First-principles data

At the r2SCAN+rVV10 level, C16H10CdCl2N10S2 in P-1 shows a stiffness matrix element C$_{45}$ of 5.1 GPa, a stiffness matrix element C$_{46}$ of 0.5 GPa and a stiffness matrix element C$_{56}$ of -0.8 GPa.